1. La3Bi2Te (space group Immm), (100) surface, 9.2 Å film: optPBE-vdW (remark: doubtful: it includes the strain energy of another functional's geometry) surface energy per unit area 0.94 J/m²
2. orthorhombic TaCo (space group Cmcm), (010) surface, 12.4 Å film: SOGGA (remark: doubtful: it includes the strain energy of another functional's geometry) surface energy per unit area 3.17 J/m²